Calculated properties

Formula  Functional  Result
I4/mmm Mn2Au(001) on Ia-3 Mg3P2(110)  r²SCAN+rVV10  shortest distance across 2.36 Å; interface dipole 0.53 eV
hexagonal Co(0001)/InN(0001)A interface  r²SCAN+rVV10  shortest distance across 1.83 Å; interface dipole 0.30 eV
CuAl2(110)/BiNbO4(010) interface  r²SCAN+rVV10  shortest distance across 1.74 Å; interface dipole 1.21 eV
ScAl3(100)/BaSrTi2O6(110) [perovskite (100)] interface  r²SCAN+rVV10  shortest distance across 2.13 Å; interface dipole -0.53 eV
Ti2AlC(0001)/ZnSnP2(110) interface  r²SCAN+rVV10  shortest distance across 2.46 Å; interface dipole 0.19 eV
Fm-3m Ir2P(100) on I4/mcm SrS2(001)  r²SCAN+rVV10  shortest distance across 2.25 Å; interface dipole 0.02 eV
Cmcm V2B3(010) on P213 RuGe(100)  r²SCAN+rVV10  shortest distance across 2.27 Å; interface dipole -0.70 eV
W5Si3(110)/GaSb(110) interface  r²SCAN+rVV10  shortest distance across 2.39 Å; interface dipole 0.30 eV
MgAu(110)/B(10-11) interface  r²SCAN+rVV10  shortest distance across 2.25 Å
HoTl(100)/IrAs3(100) interface  r²SCAN+rVV10  shortest distance across 2.72 Å; interface dipole -1.69 eV
NbRh3(100)/Cu2ZnSnSe4(100) interface  r²SCAN+rVV10  shortest distance across 2.45 Å; interface dipole -0.75 eV
SrMg2N2(10-11)/SiO2(110) [I-42d] interface  r²SCAN+rVV10  shortest distance across 1.67 Å